Crystal, Symmetry, System, Functional, Remark, Result
Hf₄C₃N, "Pm3̄m, no. 221", -, LDA, -, polycrystalline transverse sound velocity 3.966 km/s; Debye temperature from elastic constants 572.8 K
MoWS₄, "Cm, no. 8", "nanosheet, 3L", LDA, doubtful, ionization energy 5.33 eV
Nb₂SnWS₄Se₄, "Pmm2, no. 25", -, PBE+D3(BJ), -, average distance d_avg from Sn to the 6 nearest atoms 2.611 angstrom
WTe2, -, sheet, HSE06, -, theoretical max. energy gap near EF 1.806 eV; theoretical energy gap between occupied and unoccupied states 1.806 eV
Mn₂CoNi(110) slab, "P4/mmm, no. 123", 4.0 Å thin film, PBEsol, -, largest atomic spin magnetic moment 3.178 μ_B
Sb2SeTe2, R3m, "sheet, 3 layers", r²SCAN+D4, doubtful, electron affinity 5.18 eV
PbSb₂Te₄, "R3̄m, no. 166", -, LDA, doubtful: it includes the strain energy of another functional's geometry, E_form -0.16 eV atom⁻¹
wurtzite GaP, "P6₃mc, no. 186", "neutral P vacancy, 36-site supercell", PBE, doubtful, total magnetic moment per cell 0.331 μ_B; largest atomic spin magnetic moment 0.033 μ_B